- (110) MoIr2Al surface (P4/mmm), 4.0 Å film: HISS work function 4.84 eV
- RuCuAl4 (P4/mmm), neutral aluminum on the copper site, under +0.75% of biaxial strain in the (001) plane, 24-atom cell: DFT-LDA density of states within about 0.4 eV of the Fermi level 0.476 states/eV per atom
- ZrSnSe4 (P2/c), two-dimensional structure, 2 layers: HSE06+D3 calculated band gap 1.14 eV
- Cs3F2Cl (P-3m1): DFT (r2SCAN) energy of formation -2.63 eV/atom